Experimentally, NaCl (Fm-3m) has a band gap of 8.6 eV (298 K). Within HSE06 hybrid DFT, table salt is found to have a calculated band gap of 6.57 eV.

Within DFT (PBEsol), calcium lead zirconium oxide (Ca2PbZrO6) (Fm-3m, no. 225) (at the lattice parameters of Sr2PbZrO6) (remark: without LO-TO splitting) is found to have a top optical phonon of 800 cm-1.

tungsten molybdenum rhenium telluride (W2MoReTe8) (Pm, no. 6) (+1.6% [100] uniaxial strain) was studied in PBE+D3(BJ), where its lattice constant a equals 6.396 Å, its lattice constant b equals 3.434 Å, its lattice constant c equals 13.53 Å, its density equals 9.381 g/cm³, its mean distance to the nearest neighbour equals 2.720 Å and its shortest distance from W to its first shell of neighbours equals 2.706 Å.

In experiments on unstrained LuCoGa5 (HoCoGa5 type, P4/mmm), a = 4.146, c = 6.708 Å. LuCoGa5 intermetallic (P4/mmm, no. 123) (-3% [001] uniaxial strain) was studied in DFT (PBE), where its lattice constant a equals 4.234 Å, its lattice constant c equals 6.549 Å, its density equals 8.238 g/cm³, its mean distance to the nearest neighbour equals 2.596 Å, its shortest distance from Co to its first shell of neighbours equals 2.468 Å and its longest distance from Co to its first shell of neighbours equals 2.468 Å.

Within DFT (PBE), VSeTe (R3m, no. 160) is found to have a net moment of 0.25 μB/atom.

Within PET-MAD-S 1.6 (machine-learned potential), NbTi3O8 (C2/m) (-1.2% biaxial strain in the (100) plane) is found to have an energy relative to the unstrained cell of 2.498 meV/atom and a mean in-plane stress, positive in tension of -3.120 GPa.

Within r2SCAN meta-GGA, strontium zirconium tin oxide (Sr2ZrSnO6) (I4/m, no. 87) (6 GPa) is found to have a mean electron mass of 0.56 m_e.

Tl2Ge2Br3I3 (Cm, no. 8) was studied in PBE+D3(BJ), where its calculated smallest direct gap equals 0.596 eV.